compound, system, functional, smallest Mn-Al spacing around the Mn solute [Å], on-site moment of the Mn solute by Hirshfeld population analysis [μ_B], atomic volume of the Mn solute (Voronoi) [Å³]
Mn substituting for Sc at the Σ3 (112)[1-10] symmetric tilt grain boundary in L12 Al3Sc, "most stable site, one solute atom per 1.64 nm²", r2SCAN meta-GGA, 2.66, 3.17, 15.3